Formula & Case & Functional & Remark & Hf 4f7/2 core-electron binding energy (CEBE) from the adsorbate-free substrate's vacuum level on a scale anchored to one measured line [eV] \\
\hline
hydroxyl-covered monoclinic HfO$_{2}$($\bar{1}$11) with OH densities of 2.3 nm⁻² (terminal) and 2.3 nm⁻² (bridging) & surface Hf atom (bonded to 7 O; 1.5 Å below the adsorbate-free surface's top heavy atom) beside intact adsorbed SF6, adsorbate coverage of 0.76 per nm² & PBEsol ΔSCF on r²SCAN+rVV10 geometries & its lab check passed, but had no case like this; its calibration, in a metal, may not carry over; less sure for a transition metal in a compound & 21.27 \\
SiO$_{2}$(101) (α-cristobalite, single SiOH: 4.9 nm⁻²) & Hf atom (in C6H18HfMgN3O; bonded to O and 3 N) of the adsorbed product of the step Mg-O-H* + Hf(NMe2)4 → Mg-O-Hf(NMe2)3* + HNMe2 (earlier: MgCp2 binds at O-H and loses Cp as CpH, then H2O replaces the grafted group's Cp with OH, releasing CpH), adsorbate coverage of 0.61 per nm² & PBEsol ΔSCF on r²SCAN+rVV10 geometries & its lab check passed, but had no case like this; its calibration, in a metal, may not carry over; the product may have lower forms; less sure for a transition metal in a compound & 20.61 \\